First-principles data

Crystal  System  Theory  Remark  Result
single Ir impurity atom in glassy SiOₓ with x = 1.5  net charge 0, mean of the cells  r2SCAN  the glass is a bond-switching model  net spin moment (at the transition state of migration) 1 μB; distance from Ir to its nearest atom (at the transition state of migration) 2.04 Å; strain energy of the glass (at the transition state of migration) 4.44 eV
N vacancy near the Si$_{3}$N$_{4}$-on-Si(001) interface after F addition to the defect  3.7 Å from interface 1 on the amorphous Si$_{3}$N$_{4}$ side  HSE06  one site in one model  net spin moment (charge state +2) 0.00 μB; length of the F atom's shortest bond, to Si (charge state +2) 1.772 Å; intrinsic atomic orbital (IAO) charge of the F atom (charge state +2) -0.45 e
a Ga dangling bond (backed by three N) with added SH near the interface of Al2O3 on Al0.25Ga0.75N(0001)  0.8 Å into the Al0.25Ga0.75N from interface 1, the Ga face, (0001), of Al0.25Ga0.75N against Al2O3  HSE06  one site in one model; its depth differs with its charge  net spin moment (charge state 0) 0.00 μB
interstitial oxygen near the interface between amorphous Al$_{2}$O$_{3}$ and the underlying amorphous In$_{3}$GaZn$_{2}$O$_{8}$  2.2 Å into amorphous Al$_{2}$O$_{3}$ from interface 1, bonded to 1 Al + 1 In + 1 O at charge +2 and to 2 Al + 1 In at charge -2  HSE06  one site in one model; the defect moves or rebonds away from this site; its depth differs with its charge  net spin moment (charge state -2) 0.00 μB; length of the O atom's shortest bond, to Al (charge state -2) 1.724 Å; intrinsic atomic orbital (IAO) charge of the O atom (charge state -2) -0.90 e
interstitial H near the interface of amorphous HfO2 on amorphous Al2O3  2.7 Å into the amorphous HfO2 from interface 1, bonded to 1 O at charge +1, bonded to 2 Hf at charge -1  HSE06  one site in one model  net spin moment (charge state -1) 0.00 μB; length of the H atom's shortest bond, to Hf (charge state -1) 1.994 Å; intrinsic atomic orbital (IAO) charge of the H atom (charge state -1) -0.33 e
an O vacancy with added NH near the interface of amorphous HfO2 on amorphous SiO2  1.2 Å into the amorphous HfO2 from interface 1  HSE06  one site in one model  net spin moment (charge state 0) 0.00 μB
vacancy on the Si site near the Al$_{2}$O$_{3}$-on-4H-SiC(0001) interface  within the 4H-SiC layer, 4.0 Å from its C-polar (000-1) face adjoining Al$_{2}$O$_{3}$ at interface 2, site bonded to 4 C  HSE06  one site in one model; the defect moves or rebonds away from this site; involves a charge that breaks a bond of the interface's own  net spin moment (charge state 0) 0.00 μB; shortest distance across the vacancy, C-C (charge state 0) 1.40 Å
Ge dangling bond (backed by two Ge and one Si) with B in place of the Ge near the interface of SiO2 on relaxed Si0.25Ge0.75(001)  0.5 Å deep in Si$_{0.25}$Ge$_{0.75}$, measured from interface 2  HSE06  one site in one model  net spin moment (charge state +1) 1 μB; length of the B atom's shortest bond, to Ge (charge state +1) 2.025 Å; intrinsic atomic orbital (IAO) charge of the B atom (charge state +1) -0.28 e; largest Hirshfeld spin of one atom, on B (charge state +1) 0.63 μB
an N vacancy with added H near the interface of Al2O3 on GaN(0001)  1.5 Å into the GaN from interface 1, the Ga face, (0001), of GaN against Al2O3  HSE06  one site in one model; the passivant doesn't stay bonded at the defect; its depth differs with its charge  net spin moment (charge state +3) 1 μB; length of the H atom's shortest bond, to O (charge state +3) 0.967 Å; intrinsic atomic orbital (IAO) charge of the H atom (charge state +3) 0.40 e; largest Hirshfeld spin of one atom, on Ga (charge state +3) 0.33 μB
H_i near the interfaces of HfO$_{2}$ with a SiO$_{2}$ interlayer on Si(001)  amorphous SiO$_{2}$ at its second interface with HfO$_{2}$ (interface 3), 2.8 Å into the SiO$_{2}$, with 1 O bond(s) at charge +1 and 1 Si bond(s) at charge -1  HSE06  one site in one model; its depth differs with its charge  net spin moment (charge state -1) 0.00 μB; length of the H atom's shortest bond, to Si (charge state -1) 1.479 Å; intrinsic atomic orbital (IAO) charge of the H atom (charge state -1) -0.21 e
H_i near the interfaces of ZrO$_{2}$ with a SiO$_{2}$ interlayer on Si(001)  0.7 Å deep in amorphous SiO$_{2}$, measured from interface 2, its first interface with ZrO$_{2}$, bonded to 1 O when charged +1, to 2 Zr when charged -1  HSE06  one site in one model; the H stays a proton, with its electrons on the stack's own atoms  net spin moment (charge state 0) 1 μB; length of the H atom's shortest bond, to O (charge state 0) 0.974 Å; intrinsic atomic orbital (IAO) charge of the H atom (charge state 0) 0.41 e; largest Hirshfeld spin of one atom, on Zr (charge state 0) 0.51 μB
silicon vacancy near the interface between SiO$_{2}$ and Si$_{0.75}$Ge$_{0.25}$(110) strained to the Si lattice  8.5 Å from interface 2 on the Si$_{0.75}$Ge$_{0.25}$ side, at a site with 1 Ge and 3 Si nearest neighbours  HSE06  one site in one model  net spin moment (charge state +1) 1 μB; shortest distance across the vacancy, Si-Ge (charge state +1) 2.89 Å; largest Hirshfeld spin of one atom, on Si (charge state +1) 0.45 μB